| formula | symmetry | system | method | remark | result | experiment |
|---|---|---|---|---|---|---|
| Mg3In2S6 | C2/m | - | DD-r2SCANH with spin-orbit coupling | - | minimum direct energy gap less the fundamental gap with the dielectric-dependent hybrid DD-r²SCANH 0.36 eV | - |
| Ru2CrSn | Fm-3m, #225 | - | r2SCAN | - | ρ 10.43 g/cm³; energy above the convex hull of competing phases -81 meV atom⁻¹; cohesion energy 4.96 eV/atom; density of states at the Fermi energy 0.04 per eV per atom | - |
| cubic stannic oxide | Pa-3, #205 | wavelength: 248, thickness: 2000, diameter: 50, bias: 3, gap: HSE06, bands: semilocal, shift: 1.9 | AMSET (on r2SCAN's bands) | with an input set by hand | photodiode electron mobility μn 186.0 cm² V⁻¹ s⁻¹; hole mobility in the photodiode 4.0 cm² V⁻¹ s⁻¹ | - |
| La4BiTe7 | P-4m2, #115 | - | r2SCAN+rVV10 | - | ρ 7.17 g/cm³; energy above the convex hull of competing phases 11 meV atom⁻¹; cohesion energy 4.68 eV/atom; density of states at the Fermi energy 0.18 per eV per atom | - |
| Mg2ZnSeS2 | Cmc21 | - | AMSET without the carriers' screening of phonons (r2SCAN's bands fitted to HSE06's, with spin-orbit coupling) | - | Fröhlich scattering fraction for electrons in the impurity-free crystal at 900 K 95 %; ratio of the maximum n-type power factor along the best axis to the worst-axis power factor at the same carrier concentration (AMSET, 900 K) 1.1; n-type PF_max at 900 K (AMSET, best axis) 4.0 μW/(cm K²); n-type electrical conductivity from AMSET at a carrier density of 10¹⁹ cm⁻³ and T = 900 K 45 S/cm; electron drift mobility μ computed using AMSET at a carrier density of 10¹⁹ cm⁻³ and 900 K 28 cm² V⁻¹ s⁻¹ | - |
| K2Cu9CdV6O26 | Pm, #6 | - | r2SCAN+U | the magnetic order is undecided | net spin moment 0.0 μB/atom | - |
| BaZn2O3 | Immm | - | BSE on r2SCAN | - | O K-edge linear dichroism 1.57 Mb; BSE core-exciton binding energy of the first O K-edge peak -1.9 eV | - |
| FeVMoO7 | P-1, #2 | - | r2SCAN+U with the gap of HSE06, with independent particles | - | k_film(365 nm) 0.00; real part of the film's complex refractive index at 365 nm 2.42 | - |
| PtB | R-3m | - | r2SCAN+D4 | - | net spin moment 0.0 μB/atom | - |
| Ca4Cu2O7 | P21/c | - | r2SCAN's bands fitted to HSE06's (with spin-orbit coupling) | - | E_CBM − E_VBM of the bands used (HSE06+SOC) 2.15 eV | - |
| SrSiO3 (strontium metasilicate) | P-1, #2 | - | AMSET (on r2SCAN's bands) | - | photodiode electron mobility μn 25.4 cm² V⁻¹ s⁻¹; hole mobility in the photodiode 0.5 cm² V⁻¹ s⁻¹ | - |
| TiWO4 | I41/amd, #141 | - | r2SCAN+U | - | ρ 8.43 g/cm³; energy above the convex hull of competing phases 127 meV atom⁻¹ | - |
| NiIr3Si2 | P21/m, #11 | (100) surface, nonmagnetic calculation | r2SCAN | - | work function 4.9 eV | - |
| Mg3ZnSe4 | P-43m, #215 | - | strained cells' levels (r2SCAN, without spin-orbit coupling) | - | DP constant for holes 1.2 eV | - |
| Ba3MoN3 | P63/m, #176 | - | HSE06 | without scattering by electrons; metallic, and in good metals electrons carry most of the heat; the lattice part leaves out scattering by electrons, so may be too high | κL along a at 300 K (HSE06, BTE) 1.46 W/m·K; κL along b at 300 K (BTE, HSE06) 1.46 W/m·K; lattice part of the thermal conductivity parallel to c at 300 K (Boltzmann transport theory, HSE06 hybrid DFT) 3.29 W/m·K; mean phonon thermal conductivity κph at 300 K for isotopically pure material (Boltzmann transport, HSE06) 2.08 W/m·K; maximum directional lattice thermal conductivity κ_lat at T = 300 K (BTE with HSE06 force constants) 3.29 W/m·K | - |
| Ca3Al2O6 (C3A) | P1, #1 | - | r2SCAN | - | electronic part of the relative permittivity at the r²SCAN level 2.80 | - |
| Tl2Ag2GeTe4 | Fmm2, #42 | - | r2SCAN+rVV10 | - | V/N 30 Å³/atom | - |
| ZrTi3N4 | Cmmm, #65 | - | anisotropic Eliashberg theory in r2SCAN | - | anisotropic Eliashberg Tc with the r2SCAN functional (incl. SOC correction, if any) 13.3 K | - |
| TlLaTe2 | R-3m, #166 | - | G₀W₀@r2SCAN (with r2SCAN's spin-orbit coupling added) | - | calculated smallest direct gap from G0W0 with spin-orbit coupling 2.14 eV; calculated energy difference between the lowest direct and fundamental quasiparticle gaps (G₀W₀ including spin–orbit coupling) 0.71 eV | - |
| Li4Fe2Si3O10 | C2/c, #15 | - | r2SCAN+U, with HSE06's ε∞ | - | static dielectric constant 9 | - |
| NiPdSi2 | Pmc21 | - | r2SCAN | - | transport spin polarization (negative if minority spins dominate) 0.00 %; minimum plasma energy ħω_p over all directions 4.35 eV; maximum plasma frequency over all directions 5.82 eV; bulk resistivity times mean free path, ρ0λ 14.2 10⁻¹⁶ Ω m²; best-axis ρλ product 10.8 10⁻¹⁶ Ω m²; worst-axis ρλ product 19.7 10⁻¹⁶ Ω m² | - |
| chalcopyrite AgAlSe2 | I-42d | - | r2SCANh, of the electrons alone, at long wavelengths | - | n_max − n_min 0.062; RI 2.399 | refractive index = 2.47 (chalcopyrite) |
| Hf2AlGe3 | Amm2, #38 | - | the Boltzmann equation for a metal (r2SCAN, scaled by Ziman's formula, with PBEsol's spin-orbit correction) | - | phonon-limited resistivity at 77 K from the Ziman formula (r2SCAN, including any spin-orbit correction) 3.02 μΩ·cm | - |
| Ti4AgIn | Cmmm, #65 | (151) surface | r2SCAN | - | work function 4.2 eV | - |
| Zr2PtSi2 | Immm, #71 | - | the Boltzmann equation for a metal (on r2SCAN's electron-phonon coupling, with PBEsol's spin-orbit correction) | - | r2SCAN electron mean free path at 300 K, including any spin-orbit correction 6.5 nm; resistivity due to phonon scattering at 300 K, calculated with the r2SCAN functional and any correction for spin-orbit interaction 23.45 μΩ·cm; electrical resistivity of a square nanowire 8 nm wide at 300 K (r2SCAN, with any SOC correction) 30.1 μΩ·cm; electron Drude lifetime τD at T = 300 K from r2SCAN, with spin–orbit correction if any 12.4 fs; r2SCAN electrical resistivity anisotropy ratio (max/min, including any SOC correction) 1.99; r2SCAN electron-phonon resistivity at 300 K in the lowest-resistivity direction, including any SOC correction 17.86 μΩ·cm | - |
| Sr2Ta2O7 (strontium pyrotantalate) | Cmcm, #63 | - | HSE06 | - | calculated Eg^dir 4.50 eV; ρ 7.00 g/cm³; energy above the convex hull of competing phases -21 meV atom⁻¹ | band gap = 4.5 eV |
| RbTbSe2 | R-3m | - | r2SCAN | - | shear elastic modulus 25 GPa; Young's modulus 62 GPa | - |
| MgZn2P2 | P-3m1, #164 | temperature: 300 | Boltzmann equation in PBEsol | - | PBEsol-BTE ⟨κ_lat⟩ at 300 K 3.86 W/m·K; smallest eigenvalue of κ_lat (PBEsol, phonon BTE, T = 300 K) 2.93 W/m·K; lattice thermal conductivity anisotropy κ_max/κ_min at 300 K (PBEsol, BTE) 1.48; mean frequency-normalised phonon broadening at 300 K from Boltzmann transport with the PBEsol functional 4.60 %; coherence fraction κC/κL at 300 K (PBEsol, BTE) 6.00 % | - |
| Cu2Al2Te3S | C2, #5 | (001) surface | r2SCAN+rVV10 | - | surface energy 0.6 J m-2 | - |
| Hf3ZrC2 | R-3m, #166 | - | Eliashberg theory (on r2SCAN's linear response, with PBEsol's spin-orbit correction) | - | electronic heat capacity coefficient calculated with r2SCAN, after any correction for spin-orbit interaction 11.58 mJ/(mol K²); anisotropic Eliashberg Tc with the r2SCAN functional (incl. SOC correction, if any) 0.6 K; λe-ph 0.43; isotropic Eliashberg Tc 0.5 K; defect-free London length λL calculated with r2SCAN, including the spin-orbit correction if any 67 nm; ξ_clean (r²SCAN, incl. spin-orbit coupling correction, if any) 675 nm | - |
| SiBrCl2 | C2/m, #12 | - | AMSET without the carriers' screening of phonons (r2SCAN's bands fitted to HSE06's, with spin-orbit coupling) | - | AMSET-calculated electron mobility μe at 600 K 1 cm² V⁻¹ s⁻¹; (S²σ)_max (n-type, T = 600 K, AMSET) 0.7 μW/(cm K²); thermoelectric power from AMSET for 10¹⁹ electrons/cm³ at 600 K -452 μV/K; zT_max (n-type, 600 K, assumed κ_lat) 0.04; μe (AMSET, 600 K, second-best axis) 1 cm² V⁻¹ s⁻¹; 1/τ_POP (electrons, pure crystal, 600 K) 350.8 per ps | - |
| anti-K2NiF4-type Ca4Bi2O | - | - | a calculation of effective masses (r2SCAN on HSE06's structure, without spin-orbit coupling) | - | ⟨mh*⟩ 0.37 m_0; effective hole mass mh* along the direction of smallest mass 0.30 m_0; highest hole effective mass in any crystal direction 0.66 m_0; density of states effective mass of holes mdh 0.69 m_0; energy separation between the highest and second-highest valence bands at the VBM k-point 0.00 eV; minimum splitting between the top two valence bands near the VBM 0.00 eV | - |